{"compound": "TiMo3Se7Te", "space_group": "P1", "system": "neutral O interstitial, 24-atom cell", "method": "GFN1-xTB (tight binding)", "remark": "doubtful: it relaxed to a cell whose proportions differ from the given one's by over 8%", "near-Fermi-level density of states (DOS, window half-width ≈ 0.4 eV) [states/eV per atom]": 0.351}